Computed values

With r²SCAN, we obtain for MgZn2Zr (P4/mmm) an unscreened Drude plasma frequency ħω_p of 5.02 eV, a smallest eigenvalue of the unscreened plasma frequency tensor of 3.74 eV, an energy of the lowest-lying plasmon of 14.56 eV, a solar-weighted absorptance of an optically thick sample of 46 %, a T_lum (film thickness 10 nm) of 31 % and a hyperbolic bandwidth of 0.00 eV.

With r²SCAN, we obtain for CaPt4Sc3 (P4/mmm) a DOS at E_F of 0.48 per eV per atom.

With GW (G₀W₀@r²SCAN), we obtain for Ga3O7P (R3m) a theoretical band-gap energy of 6.51 eV.

With r²SCAN, we obtain for Ge2NiPdTi2 (Pm) an electron effective mass of 1.10 m0.

With r²SCAN+rVV10, we obtain for ClFO2S (Pca21) an enthalpy of formation of -1.27 eV atom⁻¹.

Calculations on BrFTl (Pm) with r²SCAN+rVV10 shifted to the HSE06 gap yield a long-wavelength refractive index of 2.07, an ion-clamped dielectric constant of 4.30, an optical constant n at 589 nm of 2.20, a long-wavelength Δn of 0.128, a birefringence at 589 nm of 0.179 and an optical absorption edge at 1 μm⁻¹ (direct transitions only) of 2.74 eV.

With r²SCAN, we obtain for AlPtRuZn (F-43m) a real part of the dielectric function at 633 nm of 0.36 and an Im(ε) at 633 nm of 15.

With r²SCAN, we obtain for IrO4Rb3 (I4/mmm) an electron effective mass of 2.20 m0.

Calculations on BaPd (Cmcm) with r²SCAN yield an elastic constant C44 of 20.0 GPa, an elastic constant C55 of 15.7 GPa and an elastic constant C66 of 14.7 GPa.

Calculations on F6H3O4SSb (P-1) with r²SCAN+rVV10 yield an E_hull of 0.0 meV per atom, a cohesive energy (E_coh) of 3.78 eV atom⁻¹, a density ρ of 3.22 g/cm^3 and an E_form (SOC) of -1.803 eV atom⁻¹.

Calculations on ZrNi4Cu (F-43m) with r²SCAN yield an unscreened Drude plasma frequency ħω_p of 3.78 eV, an energy of the lowest-lying plasmon of 9.98 eV, a plasmonic FOM (−Re ε/Im ε) at 633 nm of 0.58, a solar-weighted absorptance of an optically thick sample of 36 %, a T_lum (film thickness 10 nm) of 24 % and a mean imaginary dielectric constant ε₂ due to interband transitions at wavelengths of 800 to 2500 nm of 58.

With r²SCAN, we obtain for AgAuSb (F-43m) an elastic constant C11 of 96.4 GPa, an elastic constant C12 of 85.0 GPa and an elastic constant C44 of 13.2 GPa.

With r²SCAN, we obtain for AcO6PdTe (P-31c) a V_zz at the Ac nucleus of -26.9 ×10²¹ V/m², a (V_xx − V_yy)/V_zz at the Ac site of 0.18, a V_zz at the Te nucleus of -2.96 ×10²¹ V/m², a (V_xx − V_yy)/V_zz at the Te site of 0.84, a V_zz at the O nucleus of -11.7 ×10²¹ V/m² and a (V_xx − V_yy)/V_zz at the O site of 0.65.

Calculations on Cl5Nd3S2 (P21/c) with r²SCAN+rVV10 shifted to the HSE06 gap yield a long-wavelength refractive index of 2.11, an ion-clamped dielectric constant of 4.46, an optical constant n at 589 nm of 2.18, a long-wavelength Δn of 0.072, a birefringence at 589 nm of 0.085 and an Abbe's number of 23.

Calculations on CN2O2Sc6 (C2/m) with r²SCAN yield an abs. cross section per particle volume (small sphere in water, 400–700 nm) of 22 μm²/μm³ and an abs. cross section per particle volume (small sphere in water, 700–1350 nm) of 13 μm²/μm³.

Calculations on Al3Ba2Si2 (C2/m) with r²SCAN yield an average Bader volume of Ba of 29.1 Å^3, an average Bader volume of Al of 18.9 Å^3 and an average Bader volume of Si of 36.0 Å^3.